DFT results

[PBEsol] Y7Pd2S2(010) surface (space group Imm2, No. 44), film thickness 7.4 Å: computed bandgap = 0.00 eV
[PBEsol] ordered Zr0.6Ti0.4N (space group I4/mmm, No. 139): computed bandgap = 0.00 eV
[HSE06] Pt3In (space group P63/mmc, No. 194): computed bandgap = 0.00 eV; vs measured: Pt3In (Cu3Au type, Pm-3m): band gap = 0 eV (a metal, no gap)
[rMS-RPBEl] HfNbSn (space group I4/mmm): computed bandgap = 0.00 eV
[DD-RSH-CAM] K3MgZn2As3O12 (space group C2, No. 5): computed bandgap = 8.25 eV
[HSE06] CaMgAu4In2(11-20) surface (space group R-3m, No. 166), film thickness 7.1 Å: computed bandgap = 0.00 eV
[HSE06] HfMnAu4(110) surface (space group P4/mmm, No. 123), film thickness 9.8 Å: computed bandgap = 0.00 eV
[HISS] Ag5Al4(110) surface (space group I4/mmm, No. 139), film thickness 12.3 Å: computed bandgap = 0.00 eV
[r2SCAN] Ta2W3 (space group P4/mmm): computed bandgap = 0.00 eV
[PBEsol] TaRu2Ge, thin film exposing the (100) face, thickness: approx. 8 Å, indexing: ordered cell, substitution: Cu for outermost Ru: computed bandgap = 0.00 eV
[GW (G0W0@HSE06)] Li9SbAs2 (space group Immm, No. 71): computed bandgap = 1.66 eV
[HSE06] SrNiSi3 (space group I4mm), (100) surface, 10.4 Å film: computed bandgap = 0.00 eV
[PBEsol] RbSnInCl6(11-20) surface (space group P312, No. 149), film thickness 14.1 Å: computed bandgap = 2.86 eV
[HSE06] PtSnSe (space group Pca21), (100) surface, 12.5 Å film: computed bandgap = 0.25 eV
[HSE06] Mg4La2AuAg(110) surface (space group Amm2, No. 38), film thickness 6.0 Å: computed bandgap = 0.00 eV
[PBEsol] ZnBi2O6(11-20) surface (space group P-31m, No. 162), film thickness 10.9 Å: computed bandgap = 0.56 eV; vs measured: ZnBi2O6 (P42/mnm): band gap = 1.8 eV (approximate, n-type conductor)
[r2SCAN] PdTe5 (space group P2/m), (100) surface, 10.2 Å film: computed bandgap = 0.00 eV
[HSE06] In2Ga3PAs4 (space group Imm2, No. 44): computed bandgap = 0.94 eV
[HSE06+D3(BJ)] FeTaTe3 (space group P21/m, No. 11), free-standing 2D crystal, 2L: computed bandgap = 0.00 eV
[PBEsol] Ca2Ni2Ge, thin film exposing the (100) face, thickness: approx. 9 Å, indexing: ordered cell, substitution: Li for outermost Ca: computed bandgap = 0.00 eV
[HSE06] Pt8Al(100) surface (space group I4/mmm, No. 139), film thickness 8.3 Å: computed bandgap = 0.00 eV
[r2SCAN] ordered CoIn0.2Al0.8(101) surface (space group P4/mmm, No. 123), film thickness 8.4 Å: computed bandgap = 0.00 eV
[HSE06] Ti2MoAl(110) surface (space group P4/mmm, No. 123), film thickness 6.8 Å: computed bandgap = 0.00 eV
[r2SCAN] MoPt5(010) surface (space group Cmmm, No. 65), film thickness 5.9 Å: computed bandgap = 0.00 eV